DFT results

Task: estimate the rev-vdW-DF2 result for the conversion of adsorbed CHCHC(O)CHCCHC and adsorbed oxygen into adsorbed CCHC(O)CHCCHC and adsorbed OH on Ru(0001).
Answer: C–H distance in the transition state, breaking bond 1.51 angstrom, H-O bond length in the transition state (forming bond) 1.29 angstrom, TS imaginary mode frequency with a frozen slab (absolute value) 1628 cm^-1, net Bader charge of the adsorbate at the transition state -2.31 e and ΔZPE‡ (forward) -0.13 eV

Task: estimate the rev-vdW-DF2 result for the conversion of adsorbed CH<sub>3</sub>C(O)CHC(CH<sub>2</sub>)O and adsorbed oxygen into adsorbed CH<sub>2</sub>C(O)CHC(CH<sub>2</sub>)O and adsorbed OH on Pt(111) (remark: the barrier may be too low, as DFT didn't follow the whole path).
Answer: C–H distance in the transition state, breaking bond 1.59 angstrom, H-O bond length in the transition state (forming bond) 1.10 angstrom, TS imaginary mode frequency with a frozen slab (absolute value) 297 cm^-1, net Bader charge of the adsorbate at the transition state -1.02 e and ΔZPE‡ (forward) -0.12 eV

Task: estimate the rev-vdW-DF2 result for the reaction CH3* + O* → CH2* + OH* on Mo(110).
Answer: C–H distance in the transition state, breaking bond 1.57 angstrom, H-O bond length in the transition state (forming bond) 1.21 angstrom, TS imaginary mode frequency with a frozen slab (absolute value) 1384 cm^-1, net Bader charge of the adsorbate at the transition state -1.48 e and ΔZPE‡ (forward) -0.13 eV

Q: What does rev-vdW-DF2 give for the elementary step CH<sub>3</sub>N* + * → CH<sub>2</sub>N* + H* on Al<sub>3</sub>Ta(110) with Al termination?
A: The C–H distance in the transition state, breaking bond is 1.77 angstrom, the TS imaginary mode frequency with a frozen slab (absolute value) is 738 cm^-1, the net Bader charge of the adsorbate at the transition state is -1.79 e and the ΔZPE‡ (forward) is -0.21 eV.

Task: estimate the rev-vdW-DF2 result for *CH<sub>2</sub>CN → *CHCN + *H over W(110).
Answer: C–H distance in the transition state, breaking bond 1.43 angstrom, TS imaginary mode frequency with a frozen slab (absolute value) 1012 cm^-1, net Bader charge of the adsorbate at the transition state -1.83 e and ΔZPE‡ (forward) -0.16 eV

Q: What does rev-vdW-DF2 give for *CHCHCHCCH → *CHCCHCHC + *H over Cu(111)?
A: The C–H distance in the transition state, breaking bond is 1.86 angstrom, the TS imaginary mode frequency with a frozen slab (absolute value) is 747 cm^-1, the net Bader charge of the adsorbate at the transition state is -1.19 e and the ΔZPE‡ (forward) is -0.16 eV.

Q: What does rev-vdW-DF2 give for *HCHO → *HCO + *H over Rh(111)?
A: The C–H distance in the transition state, breaking bond is 1.40 angstrom, the TS imaginary mode frequency with a frozen slab (absolute value) is 443 cm^-1, the net Bader charge of the adsorbate at the transition state is -0.38 e and the ΔZPE‡ (forward) is -0.14 eV.

Q: What does rev-vdW-DF2 give for the reaction CH2CCH2* + O* → CH2CCH* + OH* on Ir(111)?
A: The C–H distance in the transition state, breaking bond is 1.46 angstrom, the H-O bond length in the transition state (forming bond) is 1.15 angstrom, the TS imaginary mode frequency with a frozen slab (absolute value) is 1126 cm^-1, the net Bader charge of the adsorbate at the transition state is -0.82 e and the ΔZPE‡ (forward) is -0.16 eV.

Task: estimate the rev-vdW-DF2 result for the CH<sub>2</sub>CHC* → CHCHC* + H* step on the Si-terminated PtSi(011) slab (axes b < a < c).
Answer: C–H distance in the transition state, breaking bond 1.68 angstrom, TS imaginary mode frequency with a frozen slab (absolute value) 717 cm^-1, net Bader charge of the adsorbate at the transition state -1.55 e and ΔZPE‡ (forward) -0.18 eV

Q: What does rev-vdW-DF2 give for the reaction CH3CHCH2* → CH3CHCH* + H* on Ni(111)?
A: The C–H distance in the transition state, breaking bond is 1.73 angstrom, the TS imaginary mode frequency with a frozen slab (absolute value) is 778 cm^-1, the net Bader charge of the adsorbate at the transition state is -0.31 e and the ΔZPE‡ (forward) is -0.15 eV.

Task: estimate the rev-vdW-DF2 result for the reaction CoCp(CO)2* → Co(cyclo[CCHCHCHCH])(CO)2* + H* on Co(0001) (remark: a lower path, on which other bonds change too, may exist).
Answer: C–H distance in the transition state, breaking bond 1.59 angstrom, TS imaginary mode frequency with a frozen slab (absolute value) 953 cm^-1, net Bader charge of the adsorbate at the transition state -1.19 e and ΔZPE‡ (forward) -0.20 eV

Q: What does rev-vdW-DF2 give for conversion of the ring species cyclo[CH<sub>2</sub>CH<sub>2</sub>CH<sub>2</sub>CH<sub>2</sub>CH<sub>2</sub>]* to cyclo[CH<sub>2</sub>CH<sub>2</sub>CH<sub>2</sub>CH<sub>2</sub>CH]* with release of H* onto Al/Ni-terminated NiAl(110)?
A: The C–H distance in the transition state, breaking bond is 1.74 angstrom, the TS imaginary mode frequency with a frozen slab (absolute value) is 889 cm^-1, the net Bader charge of the adsorbate at the transition state is -0.27 e and the ΔZPE‡ (forward) is -0.17 eV.